Computed values

At the HISS level, the (110) surface of Bi3InTe6 (Cmc21) (9.6 Å film) shows a VBM depth below vacuum of 6.02 eV. At the HISS+SOC level, the (11-20) facet of AsCa2I (R-3m) (8.7 Å slab) shows a VBM depth below vacuum of 4.37 eV. According to DFT (LDA), the (1 1 0) facet of zircon-type AsO4Sc (9.5 Å slab) has a VBM depth below vacuum of 8.07 eV. At the DFT-r2SCAN level, the (010) surface of alpha-PbO2 (Pbcn) (11.9 Å film) shows a VBM depth below vacuum of 7.59 eV. According to vdW-DF-cx, the (0 1 0) facet of Cl2H3Rb5 (C2/m) (4.3 Å slab) (remark: doubtful: the cells may differ in a second way, such as a distortion that only some of them made, so their differences needn't come from the stated change) has a VBM depth below vacuum of 3.45 eV. According to HISS, the (010) surface of SnSi8C (Cm) (3.7 Å film) has a VBM depth below vacuum of 5.68 eV. At the DFT-HSE06 level, the (1 1 0) facet of AlBiNi2Ti2 (I-42d) (10.3 Å slab) shows a VBM depth below vacuum of 4.14 eV. According to r2SCAN+rVV10, the (010) surface of Cu2ZnSiO4 (C2/m) (7.0 Å film) has a VBM depth below vacuum of 4.88 eV. According to r2SCAN+D3(BJ), a 2D sheet of BBiCaS4 (C2/m) (number of layers: 2) has a VBM depth below vacuum of 6.18 eV. At the DFT-r2SCAN level, the (100) surface of GdZnAsO (P4/nmm) (7.9 Å film) shows a VBM depth below vacuum of 3.80 eV. At the HSEsol level, the (11-20) facet of ordered Cd0.25Hg0.5Zn0.25S (P3m1) (4.0 Å slab) shows a VBM depth below vacuum of 6.40 eV. At the DFT-PBEsol level, the (1 0 0) facet of BaN2Zr (P4/nmm) (6.2 Å slab) shows a VBM depth below vacuum of 2.71 eV.